{"formula": "RbInS2", "sg": "I4/mcm", "case": "neutral In interstitial, 32-atom cell", "xc": "r2SCAN", "displacement d_max of the most displaced host atom [Å]": 1.392}
{"formula": "ordered HfS1.5Se0.5", "sg": "P3m1", "case": "Hf(i)⁰ center, 24-atom cell", "xc": "PBE+D3(BJ)", "displacement d_max of the most displaced host atom [Å]": 0.153}
{"formula": "TiPN3", "sg": "Amm2", "case": "V(N)⁰ center (next to 2 P), 30-atom cell", "xc": "PBEsol", "displacement d_max of the most displaced host atom [Å]": 0.285}
{"formula": "ordered Hf0.5Zr0.5O2", "sg": "I41/a", "case": "V(O)⁰ center, 24-atom cell", "xc": "r2SCAN", "displacement d_max of the most displaced host atom [Å]": 0.224}
{"formula": "ZrSnS4", "sg": "P-3m1", "case": "neutral Zr interstitial, 24-atom cell", "xc": "PBE+D3(BJ)", "displacement d_max of the most displaced host atom [Å]": 0.372}
{"formula": "LuScSi2O7", "sg": "C2", "case": "V(O)⁰ center (site 1 of 4), 33-atom cell", "xc": "PBEsol", "displacement d_max of the most displaced host atom [Å]": 0.199}
{"formula": "Te11Se", "sg": "P1", "case": "O(i)⁰ center, 36-atom cell", "xc": "PBEsol", "displacement d_max of the most displaced host atom [Å]": 0.426}
{"formula": "MnB2", "sg": "P6/mmm", "case": "neutral H interstitial, 24-atom cell", "xc": "PBEsol", "displacement d_max of the most displaced host atom [Å]": 0.078}
{"formula": "RhIr3O8", "sg": "P2/m", "case": "N(i)⁰ center, 24-atom cell", "xc": "PBE", "displacement d_max of the most displaced host atom [Å]": 1.152}
{"formula": "CdHg3Zn2Te6", "sg": "P3m1", "case": "V(Te)⁰ center (site 6 of 6), 36-atom cell", "xc": "PBEsol", "remark": "doubtful", "displacement d_max of the most displaced host atom [Å]": 3.407}
{"formula": "KNbO3 (potassium niobium oxide)", "sg": "P4mm", "case": "V(O)⁰ center (next to 1 Nb), 30-atom cell", "xc": "r2SCAN", "remark": "doubtful: the cells may differ in a second way, such as a distortion that only some of them made, so their differences needn't come from the stated change", "displacement d_max of the most displaced host atom [Å]": 0.273}
{"formula": "In2Ga2AlP5", "sg": "Cm", "case": "neutral Cu interstitial, 30-atom cell", "xc": "PBEsol", "displacement d_max of the most displaced host atom [Å]": 0.061}